DFT results

formula & system & method & remark & a-axis lattice parameter [Å] & b-axis length [Å] & lattice constant c [Å] \\
\hline
polar orthorhombic (Pca21) Hf0.25Zr0.75O2 with Ce on 3.12% of the cation sites & stress-free, one quasi-random Zr24Hf7CeO64 cell & DFT (PBEsol) & - & 5.259 & 5.057 & 5.077 \\
Lu-substituted polar orthorhombic Hf$_{0.5}$Zr$_{0.5}$O$_{2}$ with Lu on 6.25% of cation sites and 1.56% of the O sites vacant to compensate it & σ = 0, single SQS configuration, Hf$_{15}$Zr$_{15}$Lu$_{2}$O$_{63}$ & DFT (LDA) & not checked against measurements & 5.201 & 5.007 & 5.037 \\